Simulation summary

Ga8Te3Se4S (Pm, No. 6), neutral Te vacancy defect (site 1 of 3), 32-atom supercell by r2SCAN+D3(BJ) → mean outward shift of the defect site's first shell of neighbours -0.158 Å, largest shift of a host atom 0.491 Å
Au2AgZn (P4/mmm, No. 123), (110) facet, slab thickness = 10.4 Å by rVV10 (remark: doubtful) → density of states within about 0.2 eV of the Fermi level 0.230 states/eV per atom
ZrTi2Sn2S10 (P3m1, No. 156), Br substituting for S (site 6 of 10), 1/30 substitution by r2SCAN+rVV10 (remark: doubtful) → substitution energy 0.25 eV
PtGe2 (Pnnm, No. 58), (110) facet, slab thickness = 8.5 Å by r²SCAN → work function 4.35 eV